DFT results

harmonic transition-state theory on RPBE//rev-vdW-DF2 gives the surface reaction MoO2Cl2_ad → MoO2Cl_ad + Cl_ad on Si-terminated Mo3Si(110) in the presence of 14.8 coadsorbed H per nm² (supercell area of 1.35 nm²) (remark: the layer rearranges into a higher form than its reference, and a lower one may exist; an adsorbed state may be short-lived; may be too fast, as any rise to the separated fragments isn't counted) a base-10 logarithm of the forward reaction rate constant in s⁻¹ at 200 °C of 9.7, a base-10 logarithm of the forward reaction rate constant in s⁻¹ at 300 °C of 10.2 and a base-10 logarithm of the forward reaction rate constant in s⁻¹ at 400 °C of 10.6.
harmonic transition-state theory on r2SCAN+rVV10//rev-vdW-DF2 predicts that the reaction CH3CH2OH* → CH3CHOH* + H* on Ru(0001) precovered with 2.9 CH2CHCH2 per nm² (1.02 nm² cell) (remark: the same calculation in rev-vdW-DF2 missed its lab check on clean surfaces' barriers) has a base-10 logarithm of the forward reaction rate constant in s⁻¹ at 200 °C of 4.6, a base-10 logarithm of the forward reaction rate constant in s⁻¹ at 300 °C of 5.9, a base-10 logarithm of the forward reaction rate constant in s⁻¹ at 400 °C of 6.9 and a log10 of the reverse rate coefficient in s⁻¹ per surface site at 300 °C, for unit coverages of the reacting species of 2.8.
harmonic transition-state theory on optB88-vdW//rev-vdW-DF2 gives ligand dissociation PtO(acac)* → acac* + PtO* on the (111) facet of Pt (acac: acetylacetonate) (remark: the same calculation in rev-vdW-DF2 missed its lab check on barriers) a base-10 logarithm of the forward reaction rate constant in s⁻¹ at 200 °C of 0.9, a base-10 logarithm of the forward reaction rate constant in s⁻¹ at 300 °C of 3.2, a base-10 logarithm of the forward reaction rate constant in s⁻¹ at 400 °C of 4.8 and a log10 of the reverse rate coefficient in s⁻¹ per surface site at 300 °C, for unit coverages of the reacting species of 7.8.
harmonic transition-state theory on r2SCAN+rVV10//rev-vdW-DF2 gives CH2C(CH2)N(a) → CH2CN(a) + CH2(a), HfN(100), Hf/N termination (remark: the same calculation in rev-vdW-DF2 missed its lab check on barriers) a base-10 logarithm of the forward reaction rate constant in s⁻¹ at 200 °C of -1.8, a base-10 logarithm of the forward reaction rate constant in s⁻¹ at 300 °C of 1.0, a base-10 logarithm of the forward reaction rate constant in s⁻¹ at 400 °C of 2.9 and a log10 of the reverse rate coefficient in s⁻¹ per surface site at 300 °C, for unit coverages of the reacting species of 4.3.
harmonic transition-state theory on RPBE//rev-vdW-DF2 predicts that the reaction MoH2Cp2* → MoH2(Cp)* + (Cp)* on Mo(110) precovered with 11.4 NH per nm² (1.75 nm² cell) (remark: it may split as it lands; may be too fast, as any rise to the separated fragments isn't counted; the reactant is unbound in this method, so this means little) has a base-10 logarithm of the forward reaction rate constant in s⁻¹ at 200 °C of -15.2, a base-10 logarithm of the forward reaction rate constant in s⁻¹ at 300 °C of -10.4 and a base-10 logarithm of the forward reaction rate constant in s⁻¹ at 400 °C of -6.9.
harmonic transition-state theory on RPBE//rev-vdW-DF2 predicts that the reaction Me-amd* + O* → CH3NC(CH3)NCH2* + OH* on Co(0001) (Me-amd: N,N'-dimethylacetamidinate) has a lg(k_f/s⁻¹) at 200 °C, site-normalised, unit coverages of 0.5, a lg(k_f/s⁻¹) at 300 °C, site-normalised, unit coverages of 2.7, a lg(k_f/s⁻¹) at 400 °C, site-normalised, unit coverages of 4.3 and a log10 of the reverse rate coefficient in s⁻¹ per surface site at 300 °C, for unit coverages of the reacting species of 4.7.
harmonic transition-state theory on r2SCAN+rVV10//rev-vdW-DF2 gives Al(N(CH3)2)F* → AlF* + N(CH3)2* on the Al-terminated Ni2Al3(10-11) surface (remark: the same calculation in rev-vdW-DF2 missed its lab check on barriers) a base-10 logarithm of the forward reaction rate constant in s⁻¹ at 200 °C of 3.8, a base-10 logarithm of the forward reaction rate constant in s⁻¹ at 300 °C of 5.4, a base-10 logarithm of the forward reaction rate constant in s⁻¹ at 400 °C of 6.5 and a log10 of the reverse rate coefficient in s⁻¹ per surface site at 300 °C, for unit coverages of the reacting species of 4.2.
harmonic transition-state theory on RPBE//rev-vdW-DF2 predicts that the elementary step Al(CH3CH(CH2)CH3)3(ads) → Al(CH3CH(CH2)CH3)2(ads) + CH3CH(CH2)CH3(ads) on Cl-precovered NiAl(110) (mixed Al–Ni termination, 6.1 Cl nm⁻²) (supercell area of 1.64 nm²) (remark: the layer rearranges into a higher form than its reference, and a lower one may exist; an adsorbed state may be short-lived; it may split as it lands; the saddle has no imaginary mode on a rigid slab; the search may have missed a lower arrangement of the layer; the saddle is mainly another motion than the bond's breaking; may be too fast, as any rise to the separated fragments isn't counted; the reactant is unbound in this method, so this means little) has a base-10 logarithm of the forward reaction rate constant in s⁻¹ at 200 °C of 4.0, a base-10 logarithm of the forward reaction rate constant in s⁻¹ at 300 °C of 5.4 and a base-10 logarithm of the forward reaction rate constant in s⁻¹ at 400 °C of 6.4.
harmonic transition-state theory on rev-vdW-DF2 predicts that CH3CH(CH2)CH3 transfer from adsorbed Al(CH3CH(CH2)CH3)F to the Al/Ru-terminated RuAl(110) surface leaving adsorbed AlF (remark: this method missed its lab check on barriers) has a base-10 logarithm of the forward reaction rate constant in s⁻¹ at 200 °C of 12.4, a base-10 logarithm of the forward reaction rate constant in s⁻¹ at 300 °C of 12.5, a base-10 logarithm of the forward reaction rate constant in s⁻¹ at 400 °C of 12.5 and a log10 of the reverse rate coefficient in s⁻¹ per surface site at 300 °C, for unit coverages of the reacting species of 8.4.
harmonic transition-state theory on r2SCAN+rVV10//rev-vdW-DF2 predicts that the reaction Ti(CH3CH(CH3)O)4* → Ti(CH3CH(CH3)O)3(CH3C(CH3)O)* + H* on Si-terminated C54-TiSi2(111) precovered with 8.8 Si per nm² (supercell area of 1.82 nm²) (remark: the same calculation in rev-vdW-DF2 missed its lab check on clean surfaces' barriers; the barrier may be too high, as the path starts above the reactants' lowest state; the search may have missed a lower arrangement of the layer; may be too fast, as any rise to the separated fragments isn't counted) has a base-10 logarithm of the forward reaction rate constant in s⁻¹ at 200 °C of -3.4, a base-10 logarithm of the forward reaction rate constant in s⁻¹ at 300 °C of -0.5, a base-10 logarithm of the forward reaction rate constant in s⁻¹ at 400 °C of 1.5 and a log10 of the reaction probability per gas-surface collision at 300 °C of -4.6.
harmonic transition-state theory on optB88-vdW//rev-vdW-DF2 predicts that the reaction CH3* → CH2* + H* on Si/Ti-terminated Ti5Si3(0001) (remark: the same calculation in rev-vdW-DF2 missed its lab check on barriers; the program warned about an electronic state) has a base-10 logarithm of the forward reaction rate constant in s⁻¹ at 200 °C of 2.8, a base-10 logarithm of the forward reaction rate constant in s⁻¹ at 300 °C of 4.7, a base-10 logarithm of the forward reaction rate constant in s⁻¹ at 400 °C of 6.1 and a log10 of the reverse rate coefficient in s⁻¹ per surface site at 300 °C, for unit coverages of the reacting species of -2.1.
harmonic transition-state theory on optB88-vdW//rev-vdW-DF2 gives RhO(chd)* dissociation to RhO* + chd* on the (211) surface of rhodium (chd: 1,3-cyclohexadiene) (remark: the same calculation in rev-vdW-DF2 missed its lab check on barriers; an adsorbate's ring lies on the surface, and has nearly left its metal; the barrier may be too low, as DFT didn't follow the whole path) a base-10 logarithm of the forward reaction rate constant in s⁻¹ at 200 °C of 11.0, a base-10 logarithm of the forward reaction rate constant in s⁻¹ at 300 °C of 11.2 and a base-10 logarithm of the forward reaction rate constant in s⁻¹ at 400 °C of 11.4.
harmonic transition-state theory on r2SCAN+rVV10//rev-vdW-DF2 gives SiH4* ⟶ SiH3* + H* on a 8.9 nm⁻² Cl-precovered, Si-terminated IrSi(011) surface (b < a < c) (supercell area of 1.57 nm²) (remark: the same calculation in rev-vdW-DF2 missed its lab check on clean surfaces' barriers) a base-10 logarithm of the forward reaction rate constant in s⁻¹ at 200 °C of 7.5, a base-10 logarithm of the forward reaction rate constant in s⁻¹ at 300 °C of 7.9, a base-10 logarithm of the forward reaction rate constant in s⁻¹ at 400 °C of 8.2 and a log10 of the reverse rate coefficient in s⁻¹ per surface site at 300 °C, for unit coverages of the reacting species of -7.2.
harmonic transition-state theory on r2SCAN+rVV10//rev-vdW-DF2 gives dissociation of adsorbed Co(CH2CHCH) into Co* and CH2CHCH* on Co/Si-terminated CoSi2(110) (remark: the same calculation in rev-vdW-DF2 missed its lab check on barriers; the barrier may be far too high, as the top wasn't joined to the reactant; no saddle, as the path falls straight to the products) a base-10 logarithm of the forward reaction rate constant in s⁻¹ at 200 °C of 8.4, a base-10 logarithm of the forward reaction rate constant in s⁻¹ at 300 °C of 9.2, a base-10 logarithm of the forward reaction rate constant in s⁻¹ at 400 °C of 9.8 and a log10 of the reverse rate coefficient in s⁻¹ per surface site at 300 °C, for unit coverages of the reacting species of 1.9.
harmonic transition-state theory on RPBE//rev-vdW-DF2 gives the conversion of adsorbed Ti(N(CH3)2)2(NH3)Cl2 into adsorbed Ti(N(CH3)2)2(NH2)Cl2 plus adsorbed H on the (100) surface of TiN terminated by both N and Ti a base-10 logarithm of the forward reaction rate constant in s⁻¹ at 200 °C of -1.7, a base-10 logarithm of the forward reaction rate constant in s⁻¹ at 300 °C of 0.7, a base-10 logarithm of the forward reaction rate constant in s⁻¹ at 400 °C of 2.4 and a log10 of the reverse rate coefficient in s⁻¹ per surface site at 300 °C, for unit coverages of the reacting species of 3.8.
harmonic transition-state theory on RPBE//rev-vdW-DF2 predicts that the reaction Sc(N(CH3)2)3* → Sc(N(CH3)2)2* + N(CH3)2* on Al/Sc-terminated Al3Sc(111) precovered with 3.4 N(CH3)2 per nm² (supercell area of 2.03 nm²) (remark: the layer rearranges into a higher form than its reference, and a lower one may exist; an adsorbed state may be short-lived; may be too fast, as any rise to the separated fragments isn't counted; the reactant is unbound in this method, so this means little) has a base-10 logarithm of the forward reaction rate constant in s⁻¹ at 200 °C of 6.9, a base-10 logarithm of the forward reaction rate constant in s⁻¹ at 300 °C of 8.0 and a base-10 logarithm of the forward reaction rate constant in s⁻¹ at 400 °C of 8.7.
harmonic transition-state theory on rev-vdW-DF2 gives the reaction Zr(CH3)2Cp2* → Zr(CH3)Cp2* + CH3* on Al-terminated D023-ZrAl3(110) (remark: this method missed its lab check on barriers; the barrier may be too low, as DFT didn't follow the whole path; the barrier may be far too high, as the path may not begin at the reactant's lowest pose) a base-10 logarithm of the forward reaction rate constant in s⁻¹ at 200 °C of 7.0, a base-10 logarithm of the forward reaction rate constant in s⁻¹ at 300 °C of 8.2, a base-10 logarithm of the forward reaction rate constant in s⁻¹ at 400 °C of 9.0, a log10 of the reverse rate coefficient in s⁻¹ per surface site at 300 °C, for unit coverages of the reacting species of 0.5 and a log10 of the reaction probability per gas-surface collision at 300 °C of -4.0.
harmonic transition-state theory on optB88-vdW//rev-vdW-DF2 gives cleavage of the ring–O bond in cyclo[C(CH3)CH(O)CHCHCH]*, giving (MeCp)* and O*, on the (100) face of iridium (remark: the same calculation in rev-vdW-DF2 missed its lab check on barriers) a base-10 logarithm of the forward reaction rate constant in s⁻¹ at 200 °C of 7.4, a base-10 logarithm of the forward reaction rate constant in s⁻¹ at 300 °C of 8.4, a base-10 logarithm of the forward reaction rate constant in s⁻¹ at 400 °C of 9.2 and a log10 of the reverse rate coefficient in s⁻¹ per surface site at 300 °C, for unit coverages of the reacting species of 0.5.
harmonic transition-state theory on RPBE//rev-vdW-DF2 predicts that the reaction cyclo[C(CH2CH3)(SiI)CHCHCHCH]* → cyclo[C(CH2CH3)(Si)CHCHCHCH]* + I* on Ni/Si-terminated NiSi(010) (axes b < a < c) (remark: the saddle has no imaginary mode on a rigid slab) has a base-10 logarithm of the forward reaction rate constant in s⁻¹ at 200 °C of 12.1, a base-10 logarithm of the forward reaction rate constant in s⁻¹ at 300 °C of 12.1, a base-10 logarithm of the forward reaction rate constant in s⁻¹ at 400 °C of 12.1 and a log10 of the reverse rate coefficient in s⁻¹ per surface site at 300 °C, for unit coverages of the reacting species of 11.4.
harmonic transition-state theory on RPBE//rev-vdW-DF2 gives the dissociation of adsorbed CHCCHCC into adsorbed CCCHCC and H on Al/Co-terminated CoAl(110) with 4.4 preadsorbed O atoms per nm² (supercell area of 0.91 nm²) (remark: the layer rearranges into a lower form than its reference; counts from the reactant's rearranged layer) a base-10 logarithm of the forward reaction rate constant in s⁻¹ at 200 °C of 5.4, a base-10 logarithm of the forward reaction rate constant in s⁻¹ at 300 °C of 6.8, a base-10 logarithm of the forward reaction rate constant in s⁻¹ at 400 °C of 7.8 and a log10 of the reverse rate coefficient in s⁻¹ per surface site at 300 °C, for unit coverages of the reacting species of 5.0.
harmonic transition-state theory on RPBE//rev-vdW-DF2 gives the reaction SiH3Cl* → SiH3* + Cl* on Ni-terminated δ-Ni2Si(100) (axes b < a < c) precovered with 2.9 PF3 per nm² (supercell area of 1.05 nm²) (remark: an adsorbed state may be short-lived; it may split as it lands; the barrier may be too high, as the path starts above the reactants' lowest state; the layer rearranges into a higher form than its reference, and a lower one may exist) a base-10 logarithm of the forward reaction rate constant in s⁻¹ at 200 °C of 2.5, a base-10 logarithm of the forward reaction rate constant in s⁻¹ at 300 °C of 4.3 and a base-10 logarithm of the forward reaction rate constant in s⁻¹ at 400 °C of 5.5.
harmonic transition-state theory on optB88-vdW//rev-vdW-DF2 predicts that the reaction CoCp2* → Co(cyclo[CCHCHCHCH])(Cp)* + H* on Co/Si-terminated CoSi(100) precovered with 2.6 N(CH3)2 per nm² (1.56 nm² cell) (remark: the same calculation in rev-vdW-DF2 missed its lab check on clean surfaces' barriers; may be too fast, as any rise to the separated fragments isn't counted) has a base-10 logarithm of the forward reaction rate constant in s⁻¹ at 200 °C of 9.5, a base-10 logarithm of the forward reaction rate constant in s⁻¹ at 300 °C of 10.0 and a base-10 logarithm of the forward reaction rate constant in s⁻¹ at 400 °C of 10.4.
harmonic transition-state theory on RPBE//rev-vdW-DF2 gives SiH4* dissociation into SiH3* and H* on the Si-terminated (112) surface of tetragonal MoSi2 with 9.7 preadsorbed F atoms per nm² (supercell area of 1.24 nm²) (remark: the surface itself rearranges; the barrier may be too high, as the path starts above the reactants' lowest state; the layer rearranges into a higher form than its reference, and a lower one may exist; may include a further rebuilding of the surface; the reactant is unbound in this method, so this means little) a base-10 logarithm of the forward reaction rate constant in s⁻¹ at 200 °C of -2.1, a base-10 logarithm of the forward reaction rate constant in s⁻¹ at 300 °C of 0.3 and a base-10 logarithm of the forward reaction rate constant in s⁻¹ at 400 °C of 2.0.
harmonic transition-state theory on RPBE//rev-vdW-DF2 gives the reaction SiH2I2* → SiHI2* + H* on Ru/Si-terminated CsCl-type RuSi(110) precovered with 12.3 O per nm² (supercell area of 0.97 nm²) (remark: the surface itself rearranges; the layer rearranges into a lower form than its reference; it may split as it lands; the layer has a lower arrangement that the search missed; counts from the reactant's rearranged layer; the search may have missed a lower arrangement of the layer; may include a further rebuilding of the surface; the reactant is unbound in this method, so this means little) a base-10 logarithm of the forward reaction rate constant in s⁻¹ at 200 °C of -1.1, a base-10 logarithm of the forward reaction rate constant in s⁻¹ at 300 °C of 1.2 and a base-10 logarithm of the forward reaction rate constant in s⁻¹ at 400 °C of 2.9.